Computed values

With PBEsol, we obtain for Y3Co2Ni (P4/mmm) a bulk modulus B of 93 GPa. Calculations on LaPd4Ga (Cmmm) with HSE12s yield a bulk modulus B of 125 GPa. Calculations on Lu$_{3}$ScGe$_{4}$ (#8) with r2SCAN yield a bulk modulus B of 92 GPa. Calculations on InGa$_{3}$AlAs$_{3}$Sb$_{2}$ (#8) with MACE-MPA-0+D3(BJ) (machine-learned potential) yield a bulk modulus B of 59 GPa. With r2SCAN, we obtain for Ta3Nb5 (Im-3m) a bulk modulus B of 186 GPa. Calculations on Hf2BC3 (Imm2) with MACE-MPA-0 (machine-learned potential) yield a bulk modulus B of 252 GPa. Calculations on KLi$_{2}$Au$_{3}$P$_{2}$ (#166) with SevenNet-0+D3(BJ) (machine-learned potential) (remark: doubtful: the cell is unstable against strain in DFT) yield a bulk modulus B of 43 GPa. With r2SCAN, we obtain for InAl$_{3}$As$_{2}$Sb$_{2}$ (#8) a bulk modulus B of 60 GPa. With SevenNet-l3i5 (machine-learned potential), we obtain for Mg$_{2}$Zn$_{6}$SeS$_{3}$Te$_{4}$ (#42) a bulk modulus B of 50 GPa. Calculations on Mn$_{2}$Fe$_{2}$PdPt$_{5}$Ni$_{6}$ (#42) with PET-OMat-S (machine-learned potential) yield a bulk modulus B of 178 GPa. With r2SCAN+D3(BJ), we obtain for HfZrS$_{6}$ (#6) a bulk modulus B of 45 GPa. Calculations on TaNb2Mo3 (P4/mmm) with SevenNet-0 (machine-learned potential) yield a bulk modulus B of 229 GPa. With PET-OMat-S (machine-learned potential), we obtain for Ti$_{4}$CrGe$_{3}$ (#140) a bulk modulus B of 142 GPa. With PBEsol, we obtain for Mg4Ag3Ge (R-3m) a bulk modulus B of 68 GPa. With PBEsol, we obtain for La$_{4}$Ag$_{3}$Cu (#123) a bulk modulus B of 58 GPa. With MACE-MPA-0 (machine-learned potential), we obtain for Cd$_{2}$Al$_{3}$InO$_{8}$ (#166) a bulk modulus B of 152 GPa. Calculations on Hf$_{3}$Se$_{4}$ (#12) with PET-OMat-S (machine-learned potential) yield a bulk modulus B of 73 GPa. With PET-OMat-S (machine-learned potential), we obtain for Cu$_{4}$AlInS$_{6}$ (#8) a bulk modulus B of 73 GPa. With SevenNet-0 (machine-learned potential), we obtain for strontium yttrate (SrY$_{2}$O$_{4}$) (#63) a bulk modulus B of 111 GPa. Calculations on Pt$_{2}$Te$_{2}$Se$_{5}$S$_{3}$ (#1) with rVV10 yield a bulk modulus B of 34 GPa. With PET-OMat-S (machine-learned potential), we obtain for VCrRuGa (#216) a bulk modulus B of 172 GPa. Calculations on Y$_{2}$PtSi (#38) with PET-OMAD-S (machine-learned potential) yield a bulk modulus B of 93 GPa. With rigid-ion Morse (force field), we obtain for normal spinel nickel aluminum oxide a bulk modulus B of 223 GPa. With PBEsol, we obtain for Hf$_{2}$V$_{2}$C$_{3}$ (#12) a bulk modulus B of 216 GPa.